crystal; space group; case; functional; remark; result
α-quartz SiO2; P3221; F on O's site next to Sn on Si's site, net spin 0 μB at charge +1 and 1 μB at charge 0, in a metastable form at charge +1; HISS; it has rearranged away from the named sites; "mass-weighted displacement ΔQ between charge states +1 and 0 8.99 amu^½ Å; maximum atomic displacement between charge states +1 and 0 0.67 Å"
antiferrodistortive SrTiO3; -; Os replacing Ti (OsTi), N↑ − N↓ equivalent to 2 μB at q = +2 and 3 μB at q = +1; DD-r2SCAN; "depends on the cell's size; may include a distortion of the host itself"; "mass-weighted displacement ΔQ between charge states +2 and +1 1.47 amu^½ Å; maximum atomic displacement between charge states +2 and +1 0.07 Å"
monoclinic HfO2; P21/c; In-Nb pair (InHf–NbHf), μ_tot(q = -1) = 1 μB, μ_tot(q = -2) = 2 μB, q = -1 in a metastable atomic configuration; DD-r2SCAN; the pair isn't bound at some charges; "mass-weighted displacement ΔQ between charge states -1 and -2 1.45 amu^½ Å; maximum atomic displacement between charge states -1 and -2 0.11 Å"
diamond-cubic Ge; -; Si-vacancy pair (SiGe–VGe), N↑ − N↓ equivalent to 2 μB at q = -2 and 1 μB at q = -3; DD-r2SCAN; "the spin is unsure; the pair isn't bound at some charges; depends on the cell's size"; "mass-weighted displacement ΔQ between charge states -2 and -3 2.18 amu^½ Å; maximum atomic displacement between charge states -2 and -3 0.13 Å"
cubic Y2O3; Ia-3; Si on Y's site, on the Y site with 6 O neighbours at a mean 2.28 Å, net spin 0 μB at charge +1 and 1 μB at charge 0; r²SCAN; one charge is never the lowest (negative U); "mass-weighted displacement ΔQ between charge states +1 and 0 2.53 amu^½ Å; maximum atomic displacement between charge states +1 and 0 0.14 Å"
diamond cubic Si; -; Au-Cr pair (Au_Si–Cr_i), N↑ − N↓ equivalent to 2 μB at q = +1 and 3 μB at q = 0; HISS; may be a broken-symmetry spin state; "mass-weighted displacement ΔQ between charge states +1 and 0 0.96 amu^½ Å; maximum atomic displacement between charge states +1 and 0 0.05 Å"
C; Fd-3m; substitutional Cd (CdC), N↑ − N↓ equivalent to 1 μB at q = -1 and 0 μB at q = -2; HSE06; -; "mass-weighted displacement ΔQ between charge states -1 and -2 0.56 amu^½ Å; maximum atomic displacement between charge states -1 and -2 0.04 Å"
Si_Ga substitutional defect near the SiO2/GaN interface, polar-face model; -; 3.3 Å inside GaN from its Ga-polar (0001) interface with SiO2 (interface 1), bonded to 4 N; HSE06; "one site in one model; one charge is only metastable; this method missed its lab check; includes rebonding"; mass-weighted displacement ΔQ between charge states 0 and -1 3.3 amu^½ Å
A-La2O3; -; Hf replacing La (HfLa), μ_tot(q = 0) = 1 μB, μ_tot(q = -1) = 0 μB, q = 0 in a metastable atomic configuration; r²SCAN; one charge is never the lowest (negative U); "mass-weighted displacement ΔQ between charge states 0 and -1 2.19 amu^½ Å; maximum atomic displacement between charge states 0 and -1 0.09 Å"
α-Al2O3; R-3c; Pt on Al's site, net spin 1 μB at charge -4 and 0 μB at charge -5; HSE06; "it has rearranged away from the named sites; one charge is never the lowest (negative U); the same atoms are lower as another defect; an unsure charge correction"; "mass-weighted displacement ΔQ between charge states -4 and -5 7.66 amu^½ Å; maximum atomic displacement between charge states -4 and -5 0.96 Å"
wurtzite ZnO; -; In-vacancy pair (InZn–VZn), N↑ − N↓ equivalent to 2 μB at q = +1 and 1 μB at q = 0; HSE06; -; "mass-weighted displacement ΔQ between charge states +1 and 0 2.56 amu^½ Å; maximum atomic displacement between charge states +1 and 0 0.16 Å"
monoclinic ZrO2; -; Mg replacing Zr (MgZr), N↑ − N↓ equivalent to 0 μB at q = 0 and 1 μB at q = -1; HSE06; one charge is never the lowest (negative U); "mass-weighted displacement ΔQ between charge states 0 and -1 5.28 amu^½ Å; maximum atomic displacement between charge states 0 and -1 0.84 Å"